Calculated properties

crystal; symmetry; system; method; remark; result
tetragonal Pt4Ag3Sn; I4/mmm, no. 139; -1.2% biaxial strain in the (110) plane; PBEsol; -; "energy relative to the unstrained cell 3.682 meV/atom; mean in-plane stress, positive in tension -3.067 GPa"
tetragonal TiW2Re4; I4mm, no. 107; -; PET-MAD-S 1.6 (machine-learned potential); -; "shear modulus (Hill average) 91.52 GPa; Young's modulus (Hill average) 242.7 GPa; elastic constant C11 329.3 GPa; elastic constant C12 183.1 GPa; elastic constant C13 189.6 GPa; elastic constant C33 311.6 GPa"
Ir2CoRuSi2; P3m1; -; PET-OMat-S (machine-learned potential); -; energy of formation -0.4 eV/atom
orthorhombic Sc5Sb4Te; Immm, no. 71; -; MACE-MPA-0 (machine-learned potential); -; volume 26 Å³/atom
PtNi2Cd4; R-3m; -; SevenNet-l3i5 (machine-learned potential); -; volume 19 Å³/atom
tetragonal RbKP6; P4/mcc, no. 124; -; r2SCAN; -; energy of formation 0.0 eV/atom
B20 CrGe; P213; at 9 GPa; r2SCAN; -; net moment 0.9 μB/atom
tetragonal Ge7Si; P-4m2, no. 115; +2% uniaxial strain along [100]; revTPSS; doubtful: the gap is so narrow that the bands may be crossed or inverted; theoretical band gap 0.0 eV
monoclinic V8CrMo; C2/m, no. 12; on the lattice of TaV8Mo; r2SCAN; -; density of states within about 0.2 eV of the Fermi level 1.455 states/eV per atom
trigonal VWS3Se; P3m1, no. 156; at 6 GPa; HSE06+D3(BJ); -; theoretical band gap 0.0 eV
orthorhombic AgPd4NiSn2; Amm2, no. 38; -; r2SCAN; doubtful: it includes the strain energy of another functional's geometry; energy of formation -0.3 eV/atom
orthorhombic Ta6W5Al; Immm, no. 71; -; r2SCAN+rVV10; -; energy of formation -0.1 eV/atom
TiTa2RhAl8; Pmm2; -; PBEsol; -; density of states within about 0.4 eV of the Fermi level 0.478 states/eV per atom
RbLiCrO4; P63; -; PET-OMat-S (machine-learned potential); -; "elastic constant C44 13.25 GPa; Poisson's ratio (Hill average) 0.280; longitudinal speed of sound in a polycrystal 4.003 km/s; transverse speed of sound in a polycrystal 2.212 km/s; elastic Debye temperature 284.0 K"
tetragonal Ti2ZnGa; P4/mmm, no. 123; +2.4% biaxial strain in the (001) plane; PBEsol; -; volume 15 Å³/atom
C5H3At2N; Fmm2; -; BEEF-vdW; -; hole mass (harmonic mean over directions) 1.400 m_e